DFT results

formula & symmetry & method & remark & calculated bandgap [eV] \\
\hline
Co$_{2}$Ge$_{2}$Tm & I4/mmm, #139 & r2SCAN & 4f levels left out & 0.00 \\